Calculations on triclinic ordered Sr1.5Ca0.5Al2O5 (#1) with rigid-ion Morse (force field) (remark: doubtful: the cell and its end members may not have kept one structure) yield an energy of mixing ΔE_mix (reference states: Ca2Al2O5 and Sr2Al2O5, both in space group Ima2) of 3.089 meV atom⁻¹.